Calculated properties

crystal; case; theory; shortest O-Ir distance (adsorbate O, surface Ir) [angstrom]; length of the O–C bond in the adsorbed state [angstrom]; length of the C–H bond in the adsorbed state [angstrom]
HCOO on Ir(211) precovered with C5HF6O2 (hfac) at 1.6 per nm²; 1.82 nm² cell, hfac: hexafluoroacetylacetonate; rev-vdW-DF2; 2.05; 1.27; 1.10